Calculated properties

SevenNet-l3i5 (machine-learned potential) gives TiHfSr₂O₆ in Pmm2 ([001], [010] shear strain component = +1.2%) an E_strain of 0.427 meV atom⁻¹ and a shear stress of 0.852 GPa.
PBE+D3(BJ) predicts that AuSbPBr in P3m1 (fixed AuSbPCl cell) has a D(E) averaged from about 0.2 eV below to about 0.2 eV above EF of 0.371 states/eV per atom.